{"compound": "ordered Hf0.5Ti1.5Mn", "space_group": "P4/mmm", "method": "r2SCAN meta-GGA", "wavelength at the reflectance minimum [nm]": 530, "reflectivity at the dip [%]": 42}
{"compound": "Mg2SbSc", "space_group": "P4/mmm", "method": "r2SCAN meta-GGA", "wavelength at the reflectance minimum [nm]": 650, "reflectivity at the dip [%]": 42}
{"compound": "Cu2SF", "space_group": "Imma", "method": "r2SCAN meta-GGA", "wavelength at the reflectance minimum [nm]": 420, "reflectivity at the dip [%]": 8}
{"compound": "CuZnF6", "space_group": "R-3", "method": "r2SCAN meta-GGA", "wavelength at the reflectance minimum [nm]": 480, "reflectivity at the dip [%]": 31}
{"compound": "LaPd7As2", "space_group": "I4/mmm", "method": "r2SCAN meta-GGA", "wavelength at the reflectance minimum [nm]": 670, "reflectivity at the dip [%]": 44}
{"compound": "Au2Sn2Sr", "space_group": "I4/mmm", "method": "r2SCAN meta-GGA", "wavelength at the reflectance minimum [nm]": 470, "reflectivity at the dip [%]": 39}
{"compound": "AgGe2In3La3", "space_group": "P-62m", "method": "r2SCAN meta-GGA", "wavelength at the reflectance minimum [nm]": 520, "reflectivity at the dip [%]": 53}
{"compound": "La2YPt4Ge3", "space_group": "P-4m2", "method": "r2SCAN meta-GGA", "wavelength at the reflectance minimum [nm]": 550, "reflectivity at the dip [%]": 39}